Q: What does r2SCAN+U+rVV10 give for CH₂CoO₃ [R3̄]?
A: The per-atom electron population of the occupied Co(3d) states is 7.2, the centre of gravity of the occupied Co 3d states with respect to the top of the valence band is -2.33 eV, the per-atom electron population of the occupied H(1s) states is 0.6, the centre of gravity of the occupied H 1s states with respect to the top of the valence band is -6.60 eV, the per-atom electron population of the occupied C(2p) states is 2.0 and the centre of gravity of the occupied C 2p states with respect to the top of the valence band is -7.20 eV.

Task: estimate the HSE06 result for Rb₂GeCl₅F [I4mm].
Answer: calculated electronic band gap 3.77 eV

Task: estimate the r2SCAN+rVV10 result for C₁₇H₁₄ClNO₂ [P1̄].
Answer: C–H nearest-neighbor distance 1.08 angstrom, C–N nearest-neighbor distance 1.29 angstrom, first-neighbor distance r(C–C) 1.37 angstrom, C–O nearest-neighbor distance 1.37 angstrom, O–N nearest-neighbor distance 1.40 angstrom and C–Cl nearest-neighbor distance 1.74 angstrom

Q: What does r2SCAN give for WAlKO₅ [C2/c]?
A: The Vzz(K) is 3.52 ×10²¹ V/m², the EFG asymmetry (K) is 0.34, the magnitude of CQ(K) is 5.14 MHz, the highest nuclear quadrupole resonance frequency of potassium is 2.62 MHz, the Vzz(Al) is -0.86 ×10²¹ V/m² and the EFG asymmetry (Al) is 0.97.

Task: estimate the r2SCAN result for BaRh2Ge2 [Fddd].
Answer: calculated electronic band gap 0.00 eV

Task: estimate the r2SCAN result for InZrCu₂ [Fm3̄m].
Answer: formation energy from the elements -0.28 eV per atom

Q: What does r2SCAN give for GaCuNiTi [F4̄3m]?
A: The average Bader charge of Ti is 1.38 e, the average Bader charge of Ni is -0.80 e, the average Bader charge of Cu is -0.49 e and the average Bader charge of Ga is -0.08 e.

Task: estimate the r2SCAN result for VTi₂Zr [P4/mmm].
Answer: bulk modulus 106 GPa

Q: What does r2SCAN give for SrNi2Sn2 [Fddd]?
A: The reflectance at 450 nm is 37 %, the reflectance at 550 nm is 43 %, the reflectance at 633 nm is 50 % and the reflectance at 650 nm is 53 %.

Q: What does r2SCAN give for Ga₂NiHf₆ [P6̄2m]?
A: The average volume per atom is 19.2 Å³/atom.

Q: What does HSE06 give for BiAg₂BaSb [P4/nmm]?
A: The calculated Eg^SOC is 0.00 eV.

Q: What does r2SCAN give for Sr2CaIrO6 [P21/c]?
A: The average Bader charge of Sr is 1.63 e, the average Bader charge of Ca is 1.56 e, the average Bader charge of Ir is 2.29 e and the average Bader charge of O is -1.19 e.